Calculated properties

formula	space group	system	theory	net spin magnetic moment per cell [Bohr magnetons]	highest spin magnetic moment among all atomic sites [Bohr magnetons]
sodium hexachloromolybdate(III)	P3̄1c	vanadium substitutional on Mo, site fraction 1/4	DFT (PBEsol)	11	2.150